Computed values

With r²SCAN+U, we obtain for KFe2SbO5 in P2/c a max. atomic moment of 3.65 Bohr magnetons, a saturation magnetization of 0.00 T and an energetic preference for ferromagnetism over the lowest-lying alternative ordering of -291 meV per magnetic atom. With r²SCAN, we obtain for ThCuSn in P63/mmc (remark: the magnetic order is undecided) a max. atomic moment of 0.13 Bohr magnetons, a saturation magnetization of 0.06 T, an absolute DOS spin polarization at EF of 49 % and an energetic preference for ferromagnetism over the lowest-lying alternative ordering of 4 meV per magnetic atom. With r²SCAN, we obtain for GdRhBi in Pnma a max. atomic moment of 7.09 Bohr magnetons, a saturation magnetization of 0.00 T, an absolute DOS spin polarization at EF of 0.0 % and an energetic preference for ferromagnetism over the lowest-lying alternative ordering of -6 meV per magnetic atom. Calculations on NaCdMoF6 in P312 with r²SCAN+U (remark: the magnetic order is undecided) yield a max. atomic moment of 1.77 Bohr magnetons, a saturation magnetization of 0.00 T and an energetic preference for ferromagnetism over the lowest-lying alternative ordering of 0.0 meV per magnetic atom. Calculations on MnRuBr6 in R-3 with r²SCAN+U+rVV10 (remark: the magnetic order is undecided) yield a max. atomic moment of 4.48 Bohr magnetons, a saturation magnetization of 0.17 T, an absolute DOS spin polarization at EF of 100 % and an energetic preference for ferromagnetism over the lowest-lying alternative ordering of 5 meV per magnetic atom. With r²SCAN, we obtain for NiMnS2 in Pmc2_1 a max. atomic moment of 4.03 Bohr magnetons, a saturation magnetization of 0.46 T, an absolute DOS spin polarization at EF of 100 % and an energetic preference for ferromagnetism over the lowest-lying alternative ordering of 39 meV per magnetic atom. Calculations on Eu2Ir2HgSn3 in Cm with r²SCAN yield a max. atomic moment of 6.78 Bohr magnetons, a saturation magnetization of 0.88 T, an absolute DOS spin polarization at EF of 37 % and an energetic preference for ferromagnetism over the lowest-lying alternative ordering of 5 meV per magnetic atom. Calculations on Cs10Cu9Cl20 in P-1 with r²SCAN (remark: the magnetic order is undecided) yield a max. atomic moment of 0.36 Bohr magnetons and a saturation magnetization of 0.00 T. Calculations on SrOs2O6 in C2/m with r²SCAN yield a max. atomic moment of 0.93 Bohr magnetons, a saturation magnetization of 0.00 T and an energetic preference for ferromagnetism over the lowest-lying alternative ordering of -152 meV per magnetic atom. Calculations on LiFeCrO4 in Pmn21 with r²SCAN+U yield a max. atomic moment of 3.83 Bohr magnetons, a saturation magnetization of 0.00 T, an absolute DOS spin polarization at EF of 0.0 % and an energetic preference for ferromagnetism over the lowest-lying alternative ordering of -71 meV per magnetic atom. Calculations on K2NiFeO4 in I-4 with r²SCAN+rVV10 yield a max. atomic moment of 3.39 Bohr magnetons, a saturation magnetization of 0.20 T and an energetic preference for ferromagnetism over the lowest-lying alternative ordering of -413 meV per magnetic atom. Calculations on Li3Ni5Ge2 in R-3m with r²SCAN yield a max. atomic moment of 0.37 Bohr magnetons, a saturation magnetization of 0.16 T, an absolute DOS spin polarization at EF of 20 % and an energetic preference for ferromagnetism over the lowest-lying alternative ordering of 12 meV per magnetic atom.